Computed values

With r2SCAN+rVV10, we obtain for a polar o-phase (Pca21) HfO2 (110) film with 5 layers of metal ions and vacuum on both sides (without surface passivation, polar axis along [001]) (remark: not checked against measurements) a surface energy (mean of both faces) of 2.18 J/m2, an energy with respect to the bulk monoclinic (P21/c) phase of 1037.3 meV per cation, a relative energy of the parent bulk polymorph, referenced to bulk monoclinic P21/c of 44.8 meV per cation and an unsigned vacuum potential jump ΔV_vac between opposite faces of 0.10 eV. Calculations on a t-ZrO2 (001) slab in vacuum (P42/nmc, 6 cation layers) (indexed with a = 3.6 Å, b = 3.6 Å, c = 5.2 Å, 1 × (3 O → 2 N) per face per 26 Å² cell) with HSE06 on r2SCAN+rVV10 geometries (remark: not checked against measurements; it may have no barrier to the lower form; only metastable) yield a surface energy (mean of both faces, relative to the crystal and free NH3 and H2O at 0 K) of 4.89 J/m2, an energy measured from bulk monoclinic (P21/c) and reservoirs of free NH3 and H2O at 0 K of 1410.3 meV per cation, a ΔE_rxn for the bare film reacting with NH3 to release H2O, per 3 O exchanged for 2 N (negative = exothermic) of 5.836 eV, an unsigned vacuum potential jump ΔV_vac between opposite faces of 0.01 eV and an IP − IP_bare (each from the bulk valence band edge and averaged over both faces) of -2.16 eV. Calculations on a free-standing (001) film of 6 cation layers cut from monoclinic (P21/c) Hf0.5Zr0.5O2 (Hf and Zr in alternate planes, with 2 × (O replaced by 2 F) on each face per 27 Å² cell) with HSE06 on r2SCAN+rVV10 geometries (remark: not checked against measurements) yield a surface energy (mean of both faces, relative to the crystal and free HF and H2O at 0 K) of -0.97 J/m2, an energy measured from bulk monoclinic (P21/c) and reservoirs of free HF and H2O at 0 K of -269.6 meV per cation, a relative energy of the parent bulk polymorph, referenced to bulk monoclinic P21/c of 0.1 meV per cation, a surface reaction energy for HF on the bare film, per O swapped for 2 F with H2O eliminated (negative if downhill) of -2.088 eV, an unsigned vacuum potential jump ΔV_vac between opposite faces of 0.04 eV and an IP − IP_bare (each from the bulk valence band edge and averaged over both faces) of 1.89 eV.